Calculated properties

CF* → C* + F* on Ru(0001)
functional: RPBE//rev-vdW-DF2
activation barrier from the adsorbed reactant: 1.04 eV

splitting of adsorbed SiI into iodine and silicon adatoms on the IrSi(011) face terminated by its silicon layer (axes chosen so that b < a < c)
functional: r2SCAN+rVV10//rev-vdW-DF2
remark: the same calculation in rev-vdW-DF2 missed its lab check; an adsorbate has partly split
activation barrier from the adsorbed reactant: 0.06 eV

the reaction NH2* → NH* + H* on Si-terminated Mo3Si(110)
functional: RPBE//rev-vdW-DF2
activation barrier from the adsorbed reactant: 1.56 eV

MoOCl₄* → MoCl₄* + O* on Mo(110) already carrying 5.3 × 10¹⁴ Cl adatoms/cm², 1.12 nm² cell
functional: optB88-vdW//rev-vdW-DF2
remark: the same calculation in rev-vdW-DF2 missed its lab check on clean surfaces' barriers; the layer rearranges into a higher form than its reference, and a lower one may exist; it may split as it lands; the saddle has no imaginary mode on a rigid slab; the barrier may be too low, as DFT didn't follow the whole path
activation barrier from the adsorbed reactant: 0.45 eV
reverse activation barrier from the separately adsorbed products: 1.30 eV

bond-breaking step that turns adsorbed CH₃C(CH)O into adsorbed CH₃CCH plus oxygen adatom on N/Ti-terminated TiN(100)
functional: RPBE//rev-vdW-DF2
activation barrier from the adsorbed reactant: 1.47 eV

the reaction W(CO)* → W* + CO* on Si-terminated tetragonal WSi2(112)
functional: optB88-vdW//rev-vdW-DF2
remark: the same calculation in rev-vdW-DF2 missed its lab check; the top lies below the separated reactants or products
activation barrier from the adsorbed reactant: 1.23 eV

the reaction RhH(PF3)3* → Rh(PF3)3* + H* on Rh(111)
functional: optB88-vdW//rev-vdW-DF2
remark: the same calculation in rev-vdW-DF2 missed its lab check
activation barrier from the adsorbed reactant: 0.00 eV

elementary step BH₂N(C(CH₃)(NCH₃))(CH₃)* → BH₂* + Me-amd* on the (111) surface of iridium, Me-amd: N,N'-dimethylacetamidinate
functional: RPBE//rev-vdW-DF2
remark: a bond is so stretched that an adsorbate may be little more than its pieces; only an estimate, as no saddle converged; further bonds break past the saddle
activation barrier from the adsorbed reactant: 0.46 eV

the reaction WO2(C2H4)Cl* → WO2Cl* + C2H4* on W(110)
functional: rev-vdW-DF2
remark: this method missed its lab check
activation barrier from the adsorbed reactant: 0.84 eV

the reaction PH* → H* + P* on Ni/Si-terminated NiSi(010) (axes b < a < c)
functional: RPBE//rev-vdW-DF2
activation barrier from the adsorbed reactant: 0.17 eV

reaction Ta(N(CH3)2)5(NH)* → Ta(N(CH3)2)5* + NH* on N-terminated ε-TaN(10-11)
functional: optB88-vdW//rev-vdW-DF2
remark: the same calculation in rev-vdW-DF2 missed its lab check
activation barrier from the adsorbed reactant: 0.35 eV

H loss from SiHOCH(CH₃)₂* to give SiOCH(CH₃)₂* and H* on Si-terminated C49-TiSi₂(021) (a axis shortest, b axis longest)
functional: optB88-vdW//rev-vdW-DF2
remark: the same calculation in rev-vdW-DF2 missed its lab check; the surface itself rearranges
activation barrier from the adsorbed reactant: 0.33 eV

reaction Ru(chd)(CO)3* → Ru(chd)(CO)2* + CO* on Al-terminated RuAl(100), chd: 1,3-cyclohexadiene
functional: optB88-vdW//rev-vdW-DF2
remark: the same calculation in rev-vdW-DF2 missed its lab check; an adsorbed state has a lower form, perhaps behind a barrier; DFT didn't follow the whole path
activation barrier from the adsorbed reactant: 0.36 eV

ring-opening step cyclo[CCCCHCH]* → CCHCHCC* on Al/Ir-terminated IrAl(110)
functional: rev-vdW-DF2
remark: this method missed its lab check
activation barrier from the adsorbed reactant: 0.83 eV

reaction Al(iPr-amd)I2* → Al(iPr-amd)I* + I* on Al/Co-terminated CoAl(110), iPr-amd: N,N'-diisopropylacetamidinate
functional: rev-vdW-DF2
remark: this method missed its lab check; an adsorbate has partly split; the program warned about an electronic state
activation barrier from the adsorbed reactant: 0.21 eV

elementary step H₂* → 2 H* on HfN(100) with mixed Hf/N termination
functional: optB88-vdW//rev-vdW-DF2
remark: the same calculation in rev-vdW-DF2 missed its lab check; the program warned about an electronic state
activation barrier from the adsorbed reactant: 0.55 eV
energy of the transition state relative to the gas-phase reactant: 0.39 eV

the reaction SiH3SiHSiH3* → SiH3SiH* + SiH3* on Si-terminated tetragonal MoSi2(112)
functional: r2SCAN+rVV10//rev-vdW-DF2
remark: the same calculation in rev-vdW-DF2 missed its lab check; the saddle is mainly another motion than the bond's breaking
activation barrier from the adsorbed reactant: 0.55 eV

the reaction SiH2Cl2* → SiHCl2* + H* on Si/Ti-terminated Ti5Si3(0001)
functional: optB88-vdW//rev-vdW-DF2
remark: the same calculation in rev-vdW-DF2 missed its lab check; the program warned about an electronic state; the saddle has no imaginary mode on a rigid slab; it probably has a faster way to split
activation barrier from the adsorbed reactant: 0.41 eV

bond-breaking step that turns adsorbed RhH(PF₃)₄ into adsorbed Rh(PF₃)₄ plus hydrogen adatom on Al/Rh-terminated RhAl(110)
functional: RPBE//rev-vdW-DF2
remark: further bonds break past the saddle; the reactant is unbound in this method, so this means little
activation barrier from the adsorbed reactant: 0.84 eV

CH₃CCH₂(ads) → CH₂CCH₂(ads) + H(ads) on Ni-terminated δ-Ni₂Si(100) (axes b < a < c)
functional: optB88-vdW//rev-vdW-DF2
remark: the same calculation in rev-vdW-DF2 missed its lab check
activation barrier from the adsorbed reactant: 0.94 eV

H₂O(ads) → OH(ads) + H(ads) on Al-terminated θ-phase CuAl₂(001)
functional: rev-vdW-DF2
remark: this method missed its lab check
activation barrier from the adsorbed reactant: 0.31 eV
energy of the transition state relative to the gas-phase reactant: -0.28 eV

the reaction Pt(MeCp)(CH3)3* → Pt(CH3)3* + (MeCp)* on Si-terminated PtSi(011) (axes b < a < c)
functional: rev-vdW-DF2
remark: this method missed its lab check; further bonds break past the saddle
activation barrier from the adsorbed reactant: 0.78 eV
energy of the transition state relative to the gas-phase reactant: -0.24 eV

splitting of adsorbed CH₂NH into adsorbed CH₂N and one hydrogen adatom on the silicon-terminated (210) face of TiSi (axis lengths b < c < a)
functional: RPBE//rev-vdW-DF2
activation barrier from the adsorbed reactant: 0.86 eV
energy of the transition state relative to the gas-phase reactant: 0.09 eV

SiCl₂I* → SiClI* + Cl* on Ru/Si-terminated RuSi(110) with the CsCl structure
functional: r2SCAN+rVV10//rev-vdW-DF2
remark: the same calculation in rev-vdW-DF2 missed its lab check; the saddle has no imaginary mode on a rigid slab
activation barrier from the adsorbed reactant: 0.87 eV

CCHCHCC(a) → CHCHC(a) + C2(a), Al₃Sc(111), Al/Sc termination
functional: rev-vdW-DF2
remark: this method missed its lab check; the surface itself rearranges
activation barrier from the adsorbed reactant: 0.94 eV

the reaction CHCHNH* → CHCHN* + H* on Si-terminated NiSi2(111)
functional: rev-vdW-DF2
remark: this method missed its lab check
activation barrier from the adsorbed reactant: 1.18 eV

elementary step O₂* → 2 O* on CoSi₂(110) with mixed Co/Si termination
functional: RPBE//rev-vdW-DF2
remark: it probably has a faster way to split
activation barrier from the adsorbed reactant: 0.05 eV
energy of the transition state relative to the gas-phase reactant: -2.35 eV

the reaction CH3C(CH)CH3* → CH3C(CH)CH2* + H* on Cu(111)
functional: r2SCAN+rVV10//rev-vdW-DF2
remark: the same calculation in rev-vdW-DF2 missed its lab check
activation barrier from the adsorbed reactant: 1.01 eV

the reaction CH3* → CH2* + H* on Si-terminated HfSi(210) (axes b < c < a)
functional: RPBE//rev-vdW-DF2
activation barrier from the adsorbed reactant: 0.89 eV

bond-breaking step that turns adsorbed CH₃CCHCCH₂ into adsorbed CH₂CCHCCH₂ plus hydrogen adatom on Al/Ni-terminated NiAl(110)
functional: r2SCAN+rVV10//rev-vdW-DF2
remark: the same calculation in rev-vdW-DF2 missed its lab check
activation barrier from the adsorbed reactant: 0.65 eV

SiH₂N(CH₃)₂* dissociation to SiHN(CH₃)₂* + H* on Si-terminated RhSi(011), a MnP-type structure indexed with b < a < c
functional: rev-vdW-DF2
remark: this method missed its lab check
activation barrier from the adsorbed reactant: 0.48 eV